DFT results

compound & space group & method & result \\
\hline
orthorhombic GaRuO$_4$ & #65 & r²SCAN & V/N 10.4 Å³ per atom \\
HfZr3O8 & P-1 & r²SCAN & ε$_{elec}$ from r2SCAN 4.78 \\